Calculated properties

VCu (P4/mmm) by DFT-HSE06 => mean density of states in a window of roughly ±0.2 eV centred on EF 0.616 states/eV per atom, average Fermi velocity 5.979 10⁵ m/s
ZnCdMnNbO6 (P1), spins alternating (001) planes by DFT-r2SCAN => maximum site-projected spin moment 3.379 Bohr magnetons, energy difference ΔE with respect to the ferromagnetically initialised state 0.00 meV per Mn atom
Au2CuPbS4 (I-42m) by DFT-r2SCAN => mean density of states in a window of roughly ±0.2 eV centred on EF 0.589 states/eV per atom
V2MoO8 (P1), Cm order by DFT-PBEsol (remark: doubtful: a label or description may not fit the structure that was computed) => computed Eg 0.27 eV
MoO8WZr (Cm, monoclinic) by SevenNet-0 (machine-learned potential) => cell volume per atom 18.0 Å³ per atom
CdHg3STe3 (Amm2), +1% biaxial strain in the (001) plane by DFT-r2SCAN => cell parameter a 4.574 Å, cell length b 9.166 Å, unit-cell parameter c 12.64 Å, ρ_calc 7.076 g/cm3, nearest-neighbor distance averaged over all atoms 2.716 Å, smallest first-neighbour distance of sulfur 2.629 Å
AlAu2Pd3 (Cmmm, orthorhombic), -2% (001) biaxial strain by DFT-PBEsol => computed Eg 0.00 eV
Mg2MnS8Sc3 (R-3m, rhombohedral), P = 1 GPa by DFT-HSE06 => maximum site-projected spin moment 4.042 Bohr magnetons